scalar-relativistic r2SCAN run on isolated neutral Se–Pd diatomic system, spin-polarized (unrestricted), lowest state found finished: ⟨S²⟩(R = 1.4 Å) = 2.01, ⟨S²⟩(R = 1.5 Å) = 2.01, ⟨S²⟩(R = 1.6 Å) = 2.01, ⟨S²⟩(R = 1.8 Å) = 2.01, ⟨S²⟩(R = 2 Å) = 2.01
scalar-relativistic r2SCAN run on isolated neutral N–Pd diatomic system, spin-polarized (unrestricted), lowest state found finished: ⟨S²⟩(R = 0.45 Å) = 3.76, ⟨S²⟩(R = 0.5 Å) = 3.76, ⟨S²⟩(R = 0.6 Å) = 0.77, ⟨S²⟩(R = 0.7 Å) = 0.76, ⟨S²⟩(R = 0.8 Å) = 0.76, ⟨S²⟩(R = 0.9 Å) = 0.76